First-principles data

| Crystal | Case | Method | Remark | Change from the bulk in the spacing between cation layers 1 and 2 (counted from the polarization's positive face) [%] | Change from the bulk in the spacing between cation layers 2 and 3 (counted from the polarization's positive face) [%] | Change from the bulk in the spacing between cation layers 3 and 4 (counted from the polarization's positive face) [%] | Change from the bulk in the spacing between cation layers 4 and 5 (counted from the polarization's positive face) [%] |
|---|---|---|---|---|---|---|---|
| a free-standing (111) film of 5 cation layers cut from polar orthorhombic (Pca21) ZrO2 | polar axis c, with 1 H2O taken up on each face and 1 × (H⁺ taken off on the positive face and H⁺ added on the negative face) per 46 Å² cell | r2SCAN+rVV10 | not checked against measurements | 0.3 | -0.2 | 0.0 | 0.0 |